When Al3GaSb2As2 (Cmm2) is calculated with PBE, the CBM effective mass is 0.13 m₀. We ran PBEsol on Cs2CdHgCl6 (Fm-3m, cubic) and found that its CBM effective mass is 0.18 m₀. When NaBiZr2O6 (C2/m) is calculated with revPBE, the CBM effective mass is 1.62 m₀. We ran GLLB-SC on GaSe (P-6m2) and found that its CBM effective mass is 0.13 m₀. Experimentally, GaSe (phase not stated) has an electron mass of 0.5 m_e (in the basal plane, indirect-gap conduction band minimum).